Computed values

BaSrHf2O6 [P4/mmm], (100) biaxial strain, ε = -2% by DFT-PBEsol (remark: doubtful) -> hole effective mass (harmonic mean over directions) 1.176 m_e
Cd5STe4 [R3m] by DFT-PBE -> atomic volume 34.1 Å^3/atom